Computed values

When interstitial C in monoclinic ZrO2 (P21/c) (charge +4, C1 symmetry, local vibrational mode: the highest of 4) is calculated with r²SCAN (remark: its lab check passed, but had no case like this; the structure may be metastable in r2SCAN), the ν_harm is 1514 1/cm and the harmonic frequency with ¹³C substituted for ¹²C at the defect C atom is 1471 1/cm.

We ran harmonic transition-state theory on RPBE//rev-vdW-DF2 on the bond scission of adsorbed CH3CH(CH2)OH that gives CH3C(CH2)OH* and H* on cobalt (0001) and found that its lg(k_fwd/s⁻¹) at 200 °C is 9.3, its lg(k_fwd/s⁻¹) at 300 °C is 9.9, its lg(k_fwd/s⁻¹) at 400 °C is 10.3 and its base-10 logarithm of the per-site reverse rate constant in s⁻¹ at 300 °C and unit coverages is 7.9.

We ran rev-vdW-DF2 on the reaction BC* → B* + C* on Si-terminated tetragonal WSi2(112) (remark: the surface itself rearranges) and found that its TS B···C distance (bond cleavage) is 2.35 angstrom, its magnitude of the imaginary vibrational wavenumber at the saddle point, slab kept rigid is 175 1/cm, its q_Bader(ads) at the TS is -2.87 e and its ZPE(TS) − ZPE(reactant state) is -0.05 eV.

We ran r2SCAN-D4//ωB97X-D3(BJ) on the gas-phase dissociative ionization e⁻ + OiPr → iPr + O⁺ + 2 e⁻ (parent molecule: isopropoxyl radical) (remark: not checked against measurements) and found that its thermodynamic energy threshold E_thr at 0 K is 17.60 eV.

When the gas-phase dissociative electron attachment e⁻ + TiCp2Cl2 → TiCp2Cl + Cl⁻ is calculated with ωB97M-V//ωB97X-D3(BJ) (remark: not checked against measurements), the thermodynamic energy threshold E_thr at 0 K is -0.63 eV.

We ran r2SCAN on HSE06 geometries on an O-on-N substitution in hexagonal boron nitride (at the measured lattice, charge 0, spin 1/2, about Cs symmetry, nucleus: O with 3 B at 1.44 to 1.61 Å, part of the defect, 1.61 Å from the atom with the most spin) and found that its electric quadrupole interaction constant eQV_zz/h of O-17 is 4.72 MHz and its spin density integrated over the atom's Voronoi cell is 0.055 electrons.

When wurtzite GaN with Gd on 33.3% of the cation sites ((0001) film at +3% biaxial strain, one quasi-random Ga32Gd16N48 cell, single domain) is calculated with DFT-LDA (remark: the same calculation in r2SCAN+rVV10 missed its lab check), the piezoelectric charge constant d33,f of a clamped film, perpendicular to the film plane is 10.53 pm/V.

When SiBr3CH3 adsorbed on Mo(110) is calculated with r2SCAN+rVV10//rev-vdW-DF2 (remark: the same calculation in rev-vdW-DF2 missed its lab check), the adsorbate binding energy (negative = attractive) is -1.11 eV and the E_f (vs. CH4(g), SiH4(g), HBr(g), H2(g)) is -3.46 eV.

We ran PBEsol on HSE06 geometries on a Si dangling bond (backed by two N and one O) (charge +1; 1.9 Å into the amorphous Si3N4 from the interface; nearest its centre are Si at 0.0 Å, O at 1.6 Å and N at 1.7 Å) in a stack of SiO2 on Si3N4 (remark: atoms' shifts narrowly missed their lab check; one small model of the interface) and found that its defect-induced initial-state ΔEB(Si 2p) for one atom at a distance of 2.6 Å from the defect center is 1.02 eV, its defect-induced initial-state ΔEB(N 1s) for one atom at a distance of 2.8 Å from the defect center is 0.86 eV, its initial-state Si 2p BE shift due to the defect for the atom with the lower of 2 distinct values 2.8 Å from its center is 0.67 eV, its change in Si 2p binding energy on introducing the defect (initial-state model, single atom, higher in value of 2 kinds of site 2.8 Å from the defect centre) is 0.85 eV, its defect-induced initial-state ΔEB(Si 2p) for one atom at a distance of 2.9 Å from the defect center is 0.80 eV and its initial-state N 1s BE shift due to the defect for the atom with the lower of 2 distinct values 3.1 Å from its center is 0.58 eV.

When the gas-phase dissociative ionization e⁻ + ZnMe(OPh) → Zn(OPh) + CH3⁺ + 2 e⁻ is calculated with r2SCAN-D4//ωB97X-D3(BJ) (remark: not checked against measurements), the thermodynamic energy threshold E_thr at 0 K is 13.18 eV.

When the N interstitial in 4H-silicon carbide (4H polytype, charge 0, spin 1/2, about Cs symmetry, nucleus: Si with 4 C at 1.87 to 1.89 Å, 3.09 Å from the atom with the most spin) is calculated with HSE (remark: the isotropic part lacks core polarization), the eigenvalue of A(²⁹Si) closest to zero is -7.77 MHz, the ²⁹Si hyperfine parameter A2 (principal values ordered by magnitude) is -7.98 MHz and the silicon-29 hyperfine interaction along the principal axis of strongest coupling is -9.95 MHz.

We ran r2SCAN+rVV10 on the reaction Si-Si + HF → Si-F + H-Si of one molecule with one Si-Si bond in amorphous SiC:H dielectric whose H atomic fraction is 42% (represented by Si40C44H60) (at one 2.47 Å bond picked for a low transition state, with the attacked Si bonded to 3 C and 1 Si, and the leaving Si to 3 C and 1 Si at angles of 101°, 110° and 119° to the bond, at the transition state) (remark: the glass is a bond-switching model; other bonds change too) and found that its Bader charge on the attacked Si atom is 2.56 e, its AIM charge on the departing silicon atom is 2.39 e, its net atomic charge of the molecule's F from Bader analysis is -0.74 e and its Bader charge on the transferred H atom is -0.35 e.

We ran r2SCAN+rVV10 on a gain peak (mostly the antisymmetric deformation of CH3 bonded to O) in the infrared difference spectrum (after less before, reacting groups only, field normal to the surface, 20 cm-1 line width) of the step O-H* + Hf(OMe)4 → O-Hf(OMe)3* + MeOH on OH-terminated α-cristobalite SiO2(101) with 4.9 single Si-OH groups per nm² (cell area 1.6 nm²) (remark: not checked against measurements; the product may have lower forms) and found that its IR intensity gained per cell (single-line equivalent at equal height) is 8.5 km/mol.

We ran ωB97M-V//ωB97X-D3(BJ) on the gas-phase ligand exchange Ni(EtCp)2 + AlH3 → NiH(EtCp) + AlH2(EtCp) and found that its Eckart tunneling correction factor for the highest transition state at 100 °C is 1, its Eckart tunneling correction factor for the highest transition state at 200 °C is 1, its Eckart tunneling correction factor for the highest transition state at 300 °C is 1 and its Eckart tunneling correction factor for the highest transition state at 400 °C is 1.

When a vanadium-on-Hf substitution in monoclinic hafnium oxide (No. 14) (charge state +1, free-carrier scattering neglected, defect concentration 1 × 10²⁰ cm⁻³) is calculated with r2SCAN + T-matrix and Boltzmann transport (remark: this method missed its lab check on dopants that give free carriers; the defect's scattering is probably a little low; the host's anharmonic force constants fit less well than usual), the average inverse phonon lifetime due to defects at 1.5 THz is 4.6 ns⁻¹, the average inverse phonon lifetime due to defects at 2 THz is 16 ns⁻¹, the average inverse phonon lifetime due to defects at 3 THz is 51 ns⁻¹, the average inverse phonon lifetime due to defects at 4 THz is 62 ns⁻¹, the average inverse phonon lifetime due to defects at 6 THz is 85 ns⁻¹ and the average inverse phonon lifetime due to defects at 8 THz is 140 ns⁻¹.

We ran r2SCAN on r2SCAN+rVV10 geometries on a Co atom (bonded to 7 C) of intact adsorbed CoCp(CO)2 on a-Al2O3 (7.2 OH/nm²) (adsorption density 0.90 nm⁻²) (remark: one small patch, and a learned potential made the glass; the surface is metastable, as it has a lower form) and found that its Bader atomic charge q(Co) in the electronic ground state is 0.56 e, its QTAIM charge of Co in the presence of the core hole, including the hole's charge is 0.47 e and its Bader electrons gained by the adsorbate upon core-hole creation (overestimates the charge transfer) is 0.09.